Calculated properties

When W Σ3(112) with substitutional Si at the expanded GB site is calculated with r2SCAN, the per-defect segregation energy is -0.47 eV, the grain boundary excess volume is 1.11 Å and the specific resistance is 1.873 fΩ m².
We ran HSE06 (VASP, on a learned potential's structure, coarse mesh) on the O-doped Mo Σ5(310) grain boundary (interstitial site 1, 2× cell) and found that its per-defect segregation energy is -2.37 eV and its grain-boundary energy γGB is 0.8 J/m^2.
When a Σ3(112) grain boundary in Cu with S at both interstitial site 1 and the tight substitutional site is calculated with r2SCAN, the per-defect segregation energy is -0.37 eV and the grain boundary excess volume is 2.27 Å.
When a Ru (11-21) grain boundary with interstitial S at sites 1 and 2 and substitutional S at both the loose and tight sites is calculated with PET-MAD (a learned potential), the per-defect segregation energy is -1.01 eV and the grain boundary excess volume is 2.85 Å.
We ran HSE06 (our DFT code, on a learned potential's structure, mesh ang: 26) on Mo Σ3(111) with S_i at each of GB sites 1 and 3 and found that its per-defect segregation energy is -2.48 eV.
We ran LDA (VASP, mesh ang: 32) on a Σ27(115) grain boundary in Co with O at interstitial site 1 and found that its per-defect segregation energy is -0.36 eV and its grain-boundary energy γGB is 0.84 J/m^2.
We ran r²SCAN (our DFT code, on a learned potential's structure, mesh ang: 32) on a Σ5(210) grain boundary in Mo with C for its tight atom and found that its per-defect segregation energy is -2.41 eV.
When a Σ3(112) grain boundary in Ir with B in hole 1 and S for its roomy atom and Si for its tight atom is calculated with r²SCAN (VASP, on a learned potential's structure, mesh ang: 32), the per-defect segregation energy is -1.28 eV and the grain-boundary energy γGB is -2.45 J/m^2.